With rev-vdW-DF2//r²SCAN+rVV10, we obtain for RuCp2 adsorbed on bare monoclinic HfO2(-111) (adsorbed as the whole molecule, 0.76 per square nanometre) (remark: not checked against measurements) an adsorption energy, defined as E(adsorbate/surface) − E(surface) − E(free adsorbate) of -0.72 eV.